PBEsol gives FePt2Ag in P4/mmm (on the lattice of FePt2Zn) a mean distance to the nearest neighbour of 2.601 Å and a mean distance from the Ag site to its 12 nearest neighbours of 2.764 Å.
HSE06 predicts that 2H delafossite AlCuO<sub>2</sub> (+2.4% strain along the [11-20] axis, no transverse cell relaxation) has a mean distance to the nearest neighbour of 1.879 Å, a shortest distance from Cu to its first shell of neighbours of 1.871 Å and a longest distance from Cu to its first shell of neighbours of 1.871 Å.
r2SCAN gives epsilon-TiO (+1.5% (0001) biaxial strain, out-of-plane dimension fixed) a mean distance to the nearest neighbour of 2.027 Å, a shortest distance from Ti to its first shell of neighbours of 1.982 Å and a longest distance from Ti to its first shell of neighbours of 2.116 Å.
r2SCAN predicts that WB<sub>4</sub> in Immm, orthorhombic (shear strain of +1.12% between the [100] and [010] directions) has a mean distance to the nearest neighbour of 1.873 Å, a shortest distance from B to its first shell of neighbours of 1.790 Å and a longest distance from B to its first shell of neighbours of 1.941 Å.
HSE06 gives TaPbNO<sub>2</sub> in Imma, orthorhombic (constrained to the BaTaNO<sub>2</sub> lattice) a mean distance to the nearest neighbour of 2.205 Å and a mean distance from the Pb site to its 12 nearest neighbours of 2.896 Å.
r2SCAN gives La2Ir4GeSi3 in P-4m2 (-3.6% biaxial strain in the (001) plane, other dimensions held) a mean distance to the nearest neighbour of 2.540 Å, a shortest distance from Si to its first shell of neighbours of 2.384 Å and a longest distance from Si to its first shell of neighbours of 2.443 Å.
HSE06 predicts that Zn<sub>4</sub>Be<sub>3</sub>S<sub>5</sub>Se<sub>2</sub> in R3m, rhombohedral (shear strain of +2.25% between the [1-100] and [0001] directions) has a mean distance to the nearest neighbour of 2.229 Å, a shortest distance from Be to its first shell of neighbours of 2.085 Å and a longest distance from Be to its first shell of neighbours of 2.276 Å.
r²SCAN+rVV10 predicts that Hf<sub>3</sub>VS<sub>4</sub>Te<sub>4</sub> in P3m1, trigonal (shear strain of +2.4% between the [11-20] and [0001] directions) (remark: doubtful: the cells may differ in a second way, such as a distortion that only some of them made, so their differences needn't come from the stated change) has a mean distance to the nearest neighbour of 2.639 Å.
HSE06 predicts that TaCu<sub>3</sub>S<sub>3</sub>Te in R3m, rhombohedral (+2% strain along the [1-100] axis, no transverse cell relaxation) has a mean distance to the nearest neighbour of 2.357 Å and a shortest distance from Te to its first shell of neighbours of 2.632 Å.
HSE06 predicts that Mg2Zn3S5 in I-4m2 (on the lattice of Mg2Cd3S5) has a mean distance to the nearest neighbour of 2.494 Å and a mean distance from the Zn site to its 4 nearest neighbours of 2.479 Å.
r2SCAN gives ordered TiW<sub>0.5</sub>Mo<sub>0.5</sub>Co<sub>4</sub> in P3m1, trigonal (shear strain of +5.4% between the [0001] and [1-100] directions) (remark: doubtful) a mean distance to the nearest neighbour of 2.422 Å, a shortest distance from Co to its first shell of neighbours of 2.312 Å and a longest distance from Co to its first shell of neighbours of 2.420 Å.
r²SCAN+D3(BJ) gives AuS<sub>2</sub>TaO<sub>7</sub> in Cmcm, orthorhombic (constrained to the AgS<sub>2</sub>TaO<sub>7</sub> lattice) a mean distance to the nearest neighbour of 1.688 Å and a mean distance from the Au site to its 4 nearest neighbours of 2.426 Å.
r2SCAN predicts that In<sub>3</sub>Au<sub>3</sub>Pd<sub>4</sub>Ni<sub>2</sub> in P3m1, trigonal (constrained to the Ni<sub>2</sub>Pd<sub>4</sub>Cu<sub>3</sub>In<sub>3</sub> lattice) has a mean distance to the nearest neighbour of 2.592 Å and a mean distance from the Au site to its first shell of neighbours of 2.821 Å.
HSE06 gives perovskite BiSrO<sub>3</sub> (shear strain of +1.5% between the [100] and [010] directions) a mean distance to the nearest neighbour of 2.210 Å, a shortest distance from Bi to its first shell of neighbours of 2.098 Å and a longest distance from Bi to its first shell of neighbours of 2.347 Å.
r2SCAN predicts that ZrAgZn in P-62m (+1.2% shear strain between [0001] and [1-100]) has a mean distance to the nearest neighbour of 2.690 Å, a shortest distance from Ag to its first shell of neighbours of 2.611 Å and a longest distance from Ag to its first shell of neighbours of 2.932 Å.
r2SCAN predicts that Ni<sub>2</sub>Se<sub>3</sub> in P2<sub>1</sub>/m, monoclinic (constrained to the Ti<sub>2</sub>Se<sub>3</sub> lattice) has a mean distance to the nearest neighbour of 2.422 Å and a mean distance from the Ni site to its 6 nearest neighbours of 2.504 Å.
PBEsol gives cubic barium cadmium tungsten oxide Ba2CdWO6 in Fm-3m, #225 (on the lattice of Ba2MnWO6) a mean distance to the nearest neighbour of 2.124 Å and a mean distance from the Cd site to its 6 nearest neighbours of 2.175 Å.
PBEsol predicts that FeNaH<sub>3</sub> in P6<sub>3</sub>/mmc, hexagonal (up-up-down-down antiferromagnetic order) has a mean distance to the nearest neighbour of 1.854 Å.
r2SCAN gives GaIn<sub>5</sub>Sb<sub>6</sub> in C222, orthorhombic (+3% (010) biaxial strain, out-of-plane dimension fixed) a mean distance to the nearest neighbour of 2.828 Å, a shortest distance from Sb to its first shell of neighbours of 2.747 Å and a longest distance from Sb to its first shell of neighbours of 2.905 Å.
r2SCAN gives Ir<sub>3</sub>TiSiGe in P-6m2, hexagonal (constrained to the TiNi<sub>3</sub>SiGe lattice) a mean distance to the nearest neighbour of 2.430 Å and a mean distance from the Ir site to its first shell of neighbours of 2.648 Å.
r2SCAN predicts that TlIF<sub>6</sub> in R-3m, rhombohedral (constrained to the CsIF<sub>6</sub> lattice) has a mean distance to the nearest neighbour of 2.156 Å and a mean distance from the Tl site to its 12 nearest neighbours of 3.288 Å.
r²SCAN+D3(BJ) predicts that VPtSSe3 in P3m1 (on the lattice of TaPtSSe3) has a mean distance to the nearest neighbour of 2.472 Å and a mean distance from the V site to its 6 nearest neighbours of 2.485 Å.
r2SCAN predicts that Ga4PAsSb2 in Cm (+4.5% shear strain between [001] and [010]) has a mean distance to the nearest neighbour of 2.455 Å, a shortest distance from P to its first shell of neighbours of 2.359 Å and a longest distance from P to its first shell of neighbours of 2.503 Å.
r2SCAN predicts that SnHgSTe in P2/m, monoclinic (constrained to the PbSnSTe lattice) has a mean distance to the nearest neighbour of 2.990 Å and a mean distance from the Hg site to its 6 nearest neighbours of 3.086 Å.